First-principles data

Crystal; Space group; Theory; Magnetic moment per atom [Bohr magnetons per atom]
Ag3Co2F7; C2; r²SCAN+U; 0.00
Na3Li2AlSi2O8; Cmce; r2SCAN; 0.00
GaAl2BO6; Pmn21; r2SCAN; 0.00
Mn3Fe3BAs2; P-62m; r2SCAN; 1.67